Simulation summary

Task: estimate the r2SCAN result for Nb3AuZn (P213, cubic).
Answer: net magnetic moment 0.0 μB/atom

Task: estimate the r2SCAN+rVV10 result for sodium zinc orthosilicate (Na2ZnSiO4) (Pc, monoclinic).
Answer: net magnetic moment 0.0 μB/atom

Q: What does rev-vdW-DF2 give for Mg2Ga2S5 (P-3m1, trigonal)?
A: The net magnetic moment is 0.0 μB/atom.

Task: estimate the r2SCAN result for ScZr4S8 (R-3m, rhombohedral).
Answer: net magnetic moment 0.0 μB/atom

Task: estimate the HSEsol result for Ag2BeSiTe4 (I-4).
Answer: net magnetic moment 0.0 μB/atom

Task: estimate the r2SCAN result for Sc2CuSi2 (C2/m) (remark: the magnetic order is undecided).
Answer: net magnetic moment 0.1 μB/atom

Task: estimate the r2SCAN+rVV10 result for HfZrSeS5 (Pm, monoclinic).
Answer: net magnetic moment 0.0 μB/atom

Task: estimate the optB86b-vdW result for Ca2Cu (Pnma, orthorhombic).
Answer: net magnetic moment 0.0 μB/atom

Q: What does r2SCAN+rVV10 give for KLi2As (Pmmn, orthorhombic)?
A: The net magnetic moment is 0.0 μB/atom.

Q: What does r2SCAN give for PdPt4 (I4/m, tetragonal) (remark: the magnetic order is undecided)?
A: The net magnetic moment is 0.2 μB/atom.

Q: What does r2SCAN give for In7Bi (Fm-3m, cubic)?
A: The net magnetic moment is 0.0 μB/atom.

Task: estimate the r2SCAN result for K2SrP4O12 (I-4, tetragonal).
Answer: net magnetic moment 0.0 μB/atom

Q: What does PBEsol give for Pd7Te (Fm-3m, cubic)?
A: The net magnetic moment is 0.0 μB/atom.

Q: What does r2SCAN give for Ni3Sn (P63/mmc, hexagonal)?
A: The net magnetic moment is 0.0 μB/atom.

Task: estimate the r2SCAN result for LaMo5O8 (P21/c) (remark: the magnetic order is undecided).
Answer: net magnetic moment 0.0 μB/atom

Task: estimate the r2SCAN+U result for β-copper tetraborate.
Answer: net magnetic moment 0.0 μB/atom

Task: estimate the vdW-DF3-opt2 result for HfTe5 (Cmcm).
Answer: net magnetic moment 0.0 μB/atom

Q: What does r2SCAN give for CuGaAl4Se8 (P-42m, tetragonal)?
A: The net magnetic moment is 0.0 μB/atom.

Q: What does r2SCAN give for Sc3NiAl3Ge2 (P-62m)?
A: The net magnetic moment is 0.0 μB/atom.

Q: What does r2SCAN give for chromium(II,III) fluoride (Cr2F5) (C2/c, monoclinic)?
A: The net magnetic moment is 0.0 μB/atom.

Task: estimate the r2SCAN result for CsZnScS3 (Cmcm, orthorhombic).
Answer: net magnetic moment 0.0 μB/atom

Task: estimate the r2SCAN result for Ba5As2O2 (P4/mmm, tetragonal).
Answer: net magnetic moment 0.0 μB/atom

Q: What does r2SCAN give for Fe3Ge2 (P-6m2, hexagonal)?
A: The net magnetic moment is 1.4 μB/atom.
Experiment gives Fe1.5Ge (alloy, Ni2In type, P63/mmc) a saturation moment per atom of 0.84 μB.

Q: What does HSE06 give for MgScAlO4 (R3m)?
A: The net magnetic moment is 0.0 μB/atom.